When the gas-phase dissociative electron attachment e⁻ + TaCl4(NEtMe) → TaCl3(NEtMe) + Cl⁻ is calculated with PBE0-D3(BJ)//ωB97X-D3(BJ) (remark: not checked against measurements), the thermochemical threshold energy at 0 K is 0.24 eV.
We ran CCSD(T)//ωB97X-D3(BJ) on the GaBr2⁺ + F + 2e⁻ channel in electron ionization of gaseous GaFBr2 (remark: not checked against measurements) and found that its thermochemical threshold energy at 0 K is 13.01 eV.
When the gas-phase dissociative ionization e⁻ + SbH2(SiMe3) → SbH2 + SiMe3⁺ + 2 e⁻ is calculated with r²SCAN-D4//ωB97X-D3(BJ) (remark: not checked against measurements), the thermochemical threshold energy at 0 K is 8.74 eV.
When the gas-phase dissociative electron attachment e⁻ + SiMe(NC4H8) → SiMe⁻ + NC4H8 (ligand: pyrrolidino) is calculated with PBE0-D3(BJ)//ωB97X-D3(BJ) (remark: not checked against measurements), the thermochemical threshold energy at 0 K is 2.92 eV.